Computed values

r2SCAN ΔSCF on r2SCAN+rVV10 geometries run on structurally distorted (100)-oriented cubic TaN with a bare surface, surface Ta atom (bonded to 4 N, and to Cl of the adsorbate; 0.1 Å above the adsorbate-free surface's top heavy atom) beside reacted SiCl2 (split into ClSi (on N and Ta) and Cl (on Ta)), adsorbed at an areal density of 0.65/nm² (remark: its lab check passed, but had no case like this; the thin slab distorts; the surface is metastable, as it has a lower form; includes a rearrangement of the slab; the slab is probably too thin, so it may be 0.4 eV off; its calibration, in a metal, may not carry over; other products may be lower) finished: Ta 4f7/2 core-level binding energy relative to EF (calibrated against one experimental peak) = 24.12 eV
RPBE ΔSCF on r2SCAN+rVV10 geometries run on clean (110) surface of tantalum, surface Ta atom (bonded to H and 10 Ta; level with the adsorbate-free surface's top heavy atom) beside reacted SiMe2(NMe2)2 (split into C4H12NSi (on Ta), C2H5N (on Ta) and H (on Ta)), adsorbed at an areal density of 0.81/nm² (remark: its lab check passed, but had no case like this; other products may be lower) finished: Ta 4f7/2 core-level binding energy relative to EF (calibrated against one experimental peak) = 21.89 eV, Ta 4f7/2 CLS relative to the substrate component = 0.32 eV
HSE06 ΔSCF on r2SCAN+rVV10 geometries run on non-crystalline Ta2O5 carrying 4.7 OH per nm² of surface, Ta atom (in C6H18N3Ta; bonded to 3 N, and to 2 O of the surface) of the adsorbed product of the step O-H* + O-Ta(NMe2)4* → (O)2Ta(NMe2)3* + HNMe2 (earlier: Ta(NMe2)5 binds at O-H and loses NMe2 as HNMe2), adsorbed at an areal density of 0.79/nm² (remark: its lab check passed, but had no case like this; one small patch, and a learned potential made the glass; the surface is metastable, as it has a lower form; its calibration, in a metal, may not carry over; the product may have lower forms; less sure for a transition metal in a compound) finished: BE(Ta 4f7/2) relative to E_vac of the surface prior to adsorption (single-line experimental calibration) = 30.29 eV